Simulation summary

Calculations on Zn5S3SeTe [Imm2] with LAK yield a volume per atom of 22.8 Å³ per atom. With DFT-LDA, we obtain for a 2D form of S1 Se1 Sn1 a calculated Eg of 0.91 eV. Calculations on monoclinic Hf3 N6 Ta1 Ti2 [C2/m] with GGA-PBEsol yield a volume per atom of 10.6 Å³ per atom. Calculations on monoclinic Nb4 Pt1 Zn1 [C2/m] with PBE+rVV10L (remark: doubtful: it includes the strain energy of another functional's geometry) yield a formation energy from the elements of -0.09 eV atom⁻¹. Calculations on triclinic Ca4 Hf1 N4 [P-1] (biaxially strained by +1% in the (100) plane) with GGA-PBEsol yield a volume per atom of 16.7 Å³ per atom. Calculations on RuFeTe4 [P2/m] (+2% uniaxial strain along [010], other dimensions held) with HSE06 hybrid DFT yield a calculated Eg of 1.10 eV. With PET-MAD-S 1.6 (machine-learned potential), we obtain for trigonal Al1 Ga3 N3 P1 [P3m1] a minimum optical phonon frequency ω_min at the Γ point (imaginary modes negative) of 87.72 cm-1. With GGA-PBE, we obtain for cubic Ca1 Cd1 Co4 O8 [F-43m] (biaxially strained by +1% in the (001) plane) a strain energy per atom of 0.663 meV/atom and an avg. in-plane stress (+ = tension) of 1.196 GPa.